Computed values

Q: What does r²SCAN shifted to the HSE06 gap give for alpha-bismuth octaborate?
A: The refractive index at long wavelengths is 1.71, the electronic permittivity is 2.94, the refractive index at 589 nm is 1.74, the birefringence at long wavelengths is 0.076, the birefringence at 589 nm is 0.080 and the Abbe number is 44.

Q: What does r²SCAN give for SrYAgSn (space group F-43m)?
A: The colour CIELAB (L*) is 76, the colour CIELAB (a*) is 0.00, the colour CIELAB (b*) is -4 and the colour CIELAB (C*) is 4.

Q: What does r²SCAN give for Y3ReB7 (space group Cmcm)?
A: The calculated band gap with spin-orbit coupling is 0.00 eV.

Q: What does r²SCAN give for Sc10Ge3Sb3 (space group P-62m)?
A: The elastic constant (C11) is 177 GPa, the elastic constant (C12) is 63.8 GPa, the elastic constant (C13) is 37.5 GPa, the elastic constant (C33) is 144 GPa and the elastic constant (C44) is 56.9 GPa.